First-principles data

compound	space group	theory	remark	result
TiNb$_{5}$W$_{2}$Co$_{4}$ intermetallic	I4/mmm	HSE06	doubtful: it includes the strain energy of another functional's geometry	formation energy referenced to the P4/mmm phases of Ti$_{3}$WCo$_{2}$ and Nb$_{3}$WCo$_{2}$ -44.62 meV atom⁻¹
Ti5V3N2	I4/mmm	PET-OMAD-S (machine-learned potential)	doubtful: the cell and its end members may not have kept one structure	formation energy referenced to the Pm$\bar{3}$m phases of Ti$_{4}$N and V$_{4}$N 13.37 meV atom⁻¹
barium magnesium sulfide BaMg$_{2}$S$_{3}$	Immm	MACE-MPA-0 (machine-learned potential)	-	lowest optical phonon frequency at Γ (imaginary shown as negative) 65.84 cm^-1
Mg$_{3}$Zn$_{3}$S$_{5}$Se	P1	SOGGA11-X	doubtful: it includes the strain energy of another functional's geometry	formation energy referenced to the R3 phases of Zn$_{6}$S$_{5}$Se and Mg$_{6}$S$_{5}$Se 6.822 meV atom⁻¹